Calculations on the (110) surface plane of cubic MgTaIrZn [F-43m, no. 216] (4.4 Å thick) with HSE06 (remark: doubtful) yield a work function of 4.0 eV.
With mBEEF, we obtain for the (100) surface plane of orthorhombic TaNiP [Pnma, no. 62] (12.1 Å thick) a work function of 5.1 eV.